First-principles data

Y2Cu2Zn15 [R-3m] by r2SCAN → Zn–Zn nearest-neighbor distance 2.52 Å, Cu–Cu nearest-neighbor distance 2.58 Å, NN Y–Cu separation 3.05 Å
Nb2IrSi2 [P4/mbm] by r2SCAN → Si–Si nearest-neighbor distance 2.33 Å, NN Ir–Si separation 2.38 Å, NN Nb–Si separation 2.66 Å
tetragonal Pd1 Pt2 W1 [P4/mmm, #123] by r2SCAN → NN W–Pt separation 2.72 Å, Pd–Pd nearest-neighbor distance 2.78 Å
monoclinic F12 Pb1 Tl2 V3 [C2/m, #12] by r2SCAN+U → NN V–F separation 1.88 Å, NN Tl–F separation 2.52 Å, NN Pb–F separation 2.54 Å
monoclinic Cu3 Ni1 O9 P2 [P2_1/c, #14] by r2SCAN+U → NN P–O separation 1.52 Å, NN Cu–O separation 1.89 Å, NN Ni–O separation 2.02 Å
monoclinic Pt4 Rh2 Ta1 [C2/m, #12] by r2SCAN → NN Rh–Pt separation 2.71 Å, NN Ta–Rh separation 2.73 Å, NN Ta–Pt separation 2.74 Å
monoclinic Cl1 O3 Pu1 Rb1 [P2_1/m, #11] by r2SCAN+U → NN Pu–O separation 1.77 Å, NN Rb–O separation 2.84 Å, NN Cl–O separation 2.94 Å
orthorhombic Al1 Ga2 Rh1 [Cmcm, #63] by r2SCAN → Ga–Ga nearest-neighbor distance 2.55 Å, NN Rh–Al separation 2.56 Å